| compound | space group | case | method | ZT_max (n-type, T = 600 K, κph scaled from 300 K) |
|---|---|---|---|---|
| YScSe₃ (yttrium scandium selenide) | Pnma | temperature: 300 | derived from AMSET without the carriers' screening of phonons (r²SCAN's bands fitted to HSE06's, with spin-orbit coupling), and from the phonons' Boltzmann equation (r²SCAN+rVV10) | 0.252 |
| Sr₄Cu₂O₇ (strontium copper oxide) | P2₁/c | - | derived from AMSET without the carriers' screening of phonons (r²SCAN's bands fitted to HSE06's, with spin-orbit coupling), and from the phonons' Boltzmann equation (r²SCAN+U) | 0.0325 |